According to r2SCAN meta-GGA, CdCsSb [P63/mmc, #194] (temperature: 300) has a phonon thermal conductivity κ_ph in the direction where it is highest, from the Boltzmann equation with r2SCAN at 300 K of 1.43 W/m·K, a r2SCAN BTE phonon thermal conductivity κ_ph in the direction of poorest heat conduction at 300 K of 0.65 W/m·K, an anisotropy factor κ_lat(max)/κ_lat(min) at T = 300 K from the BTE with the r2SCAN meta-GGA of 2.19, an average lattice thermal conductivity κ_L at 300 K without isotope scattering (Boltzmann transport equation, r2SCAN) of 1.18 W/m·K, an average relative linewidth ⟨Γ/ω⟩ at 300 K from the r2SCAN phonon Boltzmann equation of 2.9 % and an off-diagonal share of the lattice thermal conductivity at 300 K from r2SCAN Boltzmann transport of 3 %.
At the r2SCAN meta-GGA level, Li2CeN2 [P-3m1] (temperature: 300) shows a phonon thermal conductivity κ_ph in the direction where it is highest, from the Boltzmann equation with r2SCAN at 300 K of 8.38 W/m·K, an average lattice thermal conductivity κ_L at 300 K without isotope scattering (Boltzmann transport equation, r2SCAN) of 7.47 W/m·K, a 4-phonon to total scattering rate ratio for heat-carrying modes (phonon BTE, r2SCAN, 300 K) of 9 % and a phonon mean-free-path at a normalised accumulated thermal conductivity of 0.5 at 300 K (Peierls–Boltzmann equation, r²SCAN) of 31.2 nm.
At the r2SCAN meta-GGA level, PaLuO4 [I41/amd, #141] (temperature: 300) shows a phonon thermal conductivity κ_ph in the direction where it is highest, from the Boltzmann equation with r2SCAN at 300 K of 9.39 W/m·K, a r2SCAN BTE phonon thermal conductivity κ_ph in the direction of poorest heat conduction at 300 K of 9.24 W/m·K, an anisotropy factor κ_lat(max)/κ_lat(min) at T = 300 K from the BTE with the r2SCAN meta-GGA of 1.02, an average lattice thermal conductivity κ_L at 300 K without isotope scattering (Boltzmann transport equation, r2SCAN) of 9.29 W/m·K, an average relative linewidth ⟨Γ/ω⟩ at 300 K from the r2SCAN phonon Boltzmann equation of 2.8 % and an off-diagonal share of the lattice thermal conductivity at 300 K from r2SCAN Boltzmann transport of 10 %.
According to r²SCAN+rVV10, magnesium germanium nitride [I-42d, #122] (temperature: 300) has a phonon thermal conductivity κ_ph in the direction where it is highest, from the Boltzmann equation with r2SCAN at 300 K of 72.55 W/m·K, an average lattice thermal conductivity κ_L at 300 K without isotope scattering (Boltzmann transport equation, r2SCAN) of 76.94 W/m·K, a 4-phonon to total scattering rate ratio for heat-carrying modes (phonon BTE, r2SCAN, 300 K) of 2 % and a phonon mean-free-path at a normalised accumulated thermal conductivity of 0.5 at 300 K (Peierls–Boltzmann equation, r²SCAN) of 195.2 nm.
At the r2SCAN meta-GGA level, platinum(IV) oxide [Pnma, #62] (temperature: 300) shows a phonon thermal conductivity κ_ph in the direction where it is highest, from the Boltzmann equation with r2SCAN at 300 K of 269.02 W/m·K, a r2SCAN BTE phonon thermal conductivity κ_ph in the direction of poorest heat conduction at 300 K of 48.43 W/m·K, an anisotropy factor κ_lat(max)/κ_lat(min) at T = 300 K from the BTE with the r2SCAN meta-GGA of 5.56, an average lattice thermal conductivity κ_L at 300 K without isotope scattering (Boltzmann transport equation, r2SCAN) of 137.39 W/m·K, an average relative linewidth ⟨Γ/ω⟩ at 300 K from the r2SCAN phonon Boltzmann equation of 0.2 % and an off-diagonal share of the lattice thermal conductivity at 300 K from r2SCAN Boltzmann transport of 0.0 %.
At the r2SCAN meta-GGA level, ScCdLiF6 [P-31c, #163] (temperature: 300) shows a phonon thermal conductivity κ_ph in the direction where it is highest, from the Boltzmann equation with r2SCAN at 300 K of 3.04 W/m·K, a r2SCAN BTE phonon thermal conductivity κ_ph in the direction of poorest heat conduction at 300 K of 2.07 W/m·K, an anisotropy factor κ_lat(max)/κ_lat(min) at T = 300 K from the BTE with the r2SCAN meta-GGA of 1.47, an average lattice thermal conductivity κ_L at 300 K without isotope scattering (Boltzmann transport equation, r2SCAN) of 2.40 W/m·K, a mean fractional phonon linewidth ⟨Γ/ω⟩ at T = 300 K from r²SCAN of 5.6 % and an off-diagonal share of κ_lat at 300 K with the r2SCAN meta-GGA of 24 %.
According to r2SCAN meta-GGA, CuNa2P [Cmcm, #63] (temperature: 300) has a phonon thermal conductivity κ_ph in the direction where it is highest, from the Boltzmann equation with r2SCAN at 300 K of 3.92 W/m·K, an average lattice thermal conductivity κ_L at 300 K without isotope scattering (Boltzmann transport equation, r2SCAN) of 3.05 W/m·K, a 4-phonon to total scattering rate ratio for heat-carrying modes (phonon BTE, r2SCAN, 300 K) of 12 % and a phonon mean-free-path at a normalised accumulated thermal conductivity of 0.5 at 300 K (Peierls–Boltzmann equation, r²SCAN) of 11.0 nm.
According to r2SCAN meta-GGA, NaCdVO4 [Cmcm] (temperature: 300) has a phonon thermal conductivity κ_ph in the direction where it is highest, from the Boltzmann equation with r2SCAN at 300 K of 2.79 W/m·K, an average lattice thermal conductivity κ_L at 300 K without isotope scattering (Boltzmann transport equation, r2SCAN) of 2.41 W/m·K, a 4-phonon to total scattering rate ratio for heat-carrying modes (phonon BTE, r2SCAN, 300 K) of 22 %, a phonon mean-free-path at a normalised accumulated thermal conductivity of 0.5 at 300 K (Peierls–Boltzmann equation, r²SCAN) of 7.9 nm, a κ_ph,a (300 K, r2SCAN BTE) of 2.39 W/m·K and a lattice thermal conductivity along the b axis at 300 K (BTE, r2SCAN) of 2.05 W/m·K.